DFT results

BaAl₂Sb₂O₇ (R32, No. 155) | r2SCAN | root-mean-square displacement of Ba along one axis at 298 K 0.109 angstrom | root-mean-square displacement of Al along one axis at 298 K 0.092 angstrom | root-mean-square displacement of Sb along one axis at 298 K 0.096 angstrom | root-mean-square displacement of O along one axis at 298 K 0.121 angstrom
SrZnSb₂ (Pnma, No. 62), n-type conduction | r²SCAN + SOC (remark: The undoped crystal's own electrons and holes change the coefficient by 10 μV/K or more up to 10²⁰ per cm³ at 300 K, up to 10²⁰ at 600 K and up to 10²⁰ at 900 K, and the second set's often at heavier doping and lower temperature too. Those values, of which some even have their sign reversed, hang on the overlap, and on giving electrons and holes the same relaxation time. r2SCAN can close a real gap) | peak thermoelectric power factor per relaxation time at 300 K 30 ×10¹⁰ W/(m K² s) | peak thermoelectric power factor per relaxation time at 600 K 59 ×10¹⁰ W/(m K² s) | peak thermoelectric power factor per relaxation time at 900 K 85 ×10¹⁰ W/(m K² s)
CuZn₂InSe₄ (I-42m, No. 121), missing selenium atom (VSe) | HSE06 | (2+/0) level relative to the valence band maximum 0.52 eV | (2+/0) level's depth below the conduction band minimum 0.91 eV
tantalum(IV) oxide (I4₁/a, No. 88) | r²SCAN + SOC (remark: The undoped crystal's own electrons and holes change the coefficient by 10 μV/K or more up to 10¹⁹ per cm³ at 600 K and up to 10²⁰ at 900 K, and the second set's often at heavier doping and lower temperature too. Those values, of which some even have their sign reversed, hang on the gap, and on giving electrons and holes the same relaxation time. r2SCAN usually makes a gap too narrow. HSE06 gives these bands a gap of 1.32 eV; The holes are so heavy that they may hop rather than move in bands, which the calculation assumes) | intrinsic σ/τ at 300 K 1.3e-05 ×10¹⁸ per Ω m s | intrinsic σ/τ at 600 K 0.022 ×10¹⁸ per Ω m s | intrinsic σ/τ at 900 K 0.32 ×10¹⁸ per Ω m s
bilayer GaNH3F3 | r²SCAN+rVV10 | interfacial work of separation 0.441 J/m² | tangential stiffness 21.3 GPa/nm
Ba₂YbTaO₆ (R-3, No. 148) | r2SCAN | Yb spin moment magnitude (with SOC) 0.86 Bohr magnetons | total spin magnetic moment with spin-orbit coupling 0.91 μB per formula unit
LaIr₂B₂C (I4/mmm, No. 139), 193Ir Mössbauer effect | r2SCAN | Mössbauer quadrupole splitting of iridium 5.61 mm/s | zz component of the Ir electric-field-gradient tensor in its principal axis system 36.4 ×10²¹ V/m² | η of the EFG at Ir 0.00
FePd₄In (C2/m, No. 12) | r²SCAN + SOC | μ_orb of Fe (spins ∥ b) 0.064 Bohr magnetons | Fe orbital moment for magnetization along [1 0 −0.19] 0.065 Bohr magnetons
VFe₂Ni₉ (P4/mmm, No. 123) | r²SCAN + SOC | orbital moment μ_L of Fe for spins parallel to the c axis 0.054 Bohr magnetons | iron orbital moment m_orb for S ∥ a 0.054 Bohr magnetons
HfO2 (Pca21), interstitial Ni | r²SCAN with HSE06 band edges (remark: further charges may be stable) | (4+/3+) level relative to the valence band maximum 0.75 eV
TiRh (P4/mmm) | r²SCANh | heat of formation -0.87 eV/atom [measured: TiRh (phase not stated): formation enthalpy -143 kJ/mol (calorimetry at 1400 K, high-temperature mixing calorimetry)]
ScIn2VO6 (R3) | r²SCAN + SOC | V orbital moment for magnetization along [0.11 1 0] -0.035 Bohr magnetons
a-Al₀.₉Hf₀.₁O₁.₁₃N₀.₂₈ gate dielectric on GaN | r²SCAN with hybrid band edges (remark: a learned potential made the glass; this method missed its lab check) | hole barrier from GaN into Al₀.₉Hf₀.₁O₁.₁₃N₀.₂₈ 0.67 eV
ordered GeSe₀.₅S₀.₅ (Pmc2₁, No. 26), gallium dopant on a germanium site (GaGe), Wyckoff 2b, (x, y, z) = (0.5, 0.36, 0.25) | DD-RSH-CAM | (+/0) level relative to the valence band maximum 0.49 eV | (+/0) level's depth below the conduction band minimum 1.02 eV | (0/−) level relative to the valence band maximum 0.56 eV | (0/−) level's depth below the conduction band minimum 0.95 eV
Fe₂As/ZnO(0001) Schottky junction | r²SCAN with HSE06 band edges (remark: this method failed its lab check) | n-type SBH -0.44 eV
Pd₄Cu₃Au (Pmma, No. 51) | r2SCAN | zz component of the Au electric-field-gradient tensor in its principal axis system -2.05 ×10²¹ V/m² | η of the EFG at Au 0.75 | magnitude of the Au quadrupole coupling constant 27.0 MHz | highest nuclear quadrupole resonance frequency of gold 14.7 MHz
Ir2AuGa2 (P4/mbm), 197Au Mössbauer spectrum | r2SCAN | Mössbauer quadrupole splitting of gold 1.17 mm/s | zz component of the Au electric-field-gradient tensor in its principal axis system 11.0 ×10²¹ V/m² | η of the EFG at Au 0.00
Ge₂As₂Se₅ (P-3m1, No. 164) | r²SCAN + SOC (remark: The undoped crystal's own electrons and holes change the coefficient by 10 μV/K or more up to 10¹⁹ per cm³ at 600 K and up to 10¹⁹ at 900 K, and the second set's often at heavier doping and lower temperature too. Those values hang on the gap, and on giving electrons and holes the same relaxation time. r2SCAN usually makes a gap too narrow. HSE06 gives these bands a gap of 0.70 eV) | S_undoped(600 K) 11 uV/K | S_undoped(900 K) -2 uV/K
Tl₃BSe₃ (P2₁/m, No. 11), boron self-interstitial (Bᵢ) | r²SCAN+rVV10 with HSE06 band edges (remark: further charges may be stable) | (3+/+) level relative to the valence band maximum 0.16 eV | (3+/+) level's depth below the conduction band minimum 1.07 eV | (+/0) level relative to the valence band maximum 0.53 eV | (+/0) level's depth below the conduction band minimum 0.70 eV | (0/−) level relative to the valence band maximum 0.84 eV | (0/−) level's depth below the conduction band minimum 0.39 eV
Bi₂Ge₃S₆ (R3m, No. 160) | HSE06 + SOC | undoped c-axis Seebeck coefficient at 300 K 5 uV/K | undoped c-axis Seebeck coefficient at 600 K 16 uV/K | undoped c-axis Seebeck coefficient at 900 K 34 uV/K
Y₂Ni₂Pt₅Cu (P4/mbm, No. 127) | r²SCAN + SOC | orbital moment μ_L of Y for spins parallel to the c axis -0.003 Bohr magnetons | orbital moment μ_L of Ni for spins parallel to the c axis 0.006 Bohr magnetons | yttrium orbital moment m_orb for S ∥ a 0.001 Bohr magnetons | nickel orbital moment m_orb for S ∥ a -0.007 Bohr magnetons | copper orbital moment m_orb for S ∥ a -0.007 Bohr magnetons
C₃H₄LiN₇O (P-1, No. 2), calculated at 300 K | r²SCAN+rVV10 | κ_L along a in a single 100 nm grain 3.5 W/(m K) | c-axis lattice thermal conductivity of a single 100 nm grain 3.4 W/(m K)
RbSnIO6 (P6322), holes | HSE06 + SOC (remark: The holes are so heavy that they may hop rather than move in bands, which the calculation assumes) | peak thermoelectric power factor per relaxation time at 300 K 6.0 ×10¹⁰ W/(m K² s) | peak thermoelectric power factor per relaxation time at 600 K 5.5 ×10¹⁰ W/(m K² s) | peak thermoelectric power factor per relaxation time at 900 K 4.6 ×10¹⁰ W/(m K² s)
HfAs2O7 (P21/c), Nb on Hf's site | r²SCAN with HSE06 band edges (remark: further charges may be stable) | (+/−) level relative to the valence band maximum 4.23 eV | (+/−) level's depth below the conduction band minimum 2.02 eV | (−/3−) level relative to the valence band maximum 4.47 eV | (−/3−) level's depth below the conduction band minimum 1.77 eV
MgH₂(100) covered by Bi₂Sn₂O₇(110) | r²SCAN+rVV10 | dipole potential step across the interface -0.22 eV
Cu₂MnS₃ (Cmc2₁, No. 36) | r²SCAN + SOC | MAE density 0.12 MJ/m³ | magnetic anisotropy energy (MAE) 0.080 meV per magnetic atom | μ₀H_K 0.91 T
NaAg₂VF₈ (Pm, No. 6) | r²SCAN+rVV10 | net magnetization 0.00 Bohr magnetons per atom
AuSb(PO₄)₂ (C2/m, No. 12) | r2SCAN | zz component of the Au electric-field-gradient tensor in its principal axis system -28.5 ×10²¹ V/m² | η of the EFG at Au 0.04 | magnitude of the Au quadrupole coupling constant 377 MHz | highest nuclear quadrupole resonance frequency of gold 188 MHz
Y7Pt2Bi2 (Imm2) | r2SCAN | zz component of the Pt electric-field-gradient tensor in its principal axis system 27.0 ×10²¹ V/m² | η of the EFG at Pt 0.50
Th₂Co₁₇ (R-3m, No. 166) | r²SCAN + SOC | MAE density 1.15 MJ/m³ | magnetic anisotropy energy (MAE) 0.10 meV per magnetic atom | μ₀H_K 2.3 T | magnetic hardness parameter κ 0.95 | theoretical maximum energy product 317 kJ/m³ [measured: magnetic anisotropy constant -0.53 MJ/m³ (298 K)]
ABW-type CsAlSiO₄, calculated at 300 K | r2SCAN | κ_L along a in a single 100 nm grain 0.99 W/(m K) | lattice thermal conductivity along the b axis within a single 100 nm grain 2.6 W/(m K) | c-axis lattice thermal conductivity of a single 100 nm grain 2.7 W/(m K)
Ba4AgAl (P4/mmm) | r²SCAN+rVV10 | zz component of the Ag electric-field-gradient tensor in its principal axis system 1.95 ×10²¹ V/m² | zz component of the Al electric-field-gradient tensor in its principal axis system -0.65 ×10²¹ V/m² | magnitude of the Al quadrupole coupling constant 2.32 MHz | highest nuclear quadrupole resonance frequency of aluminum 0.696 MHz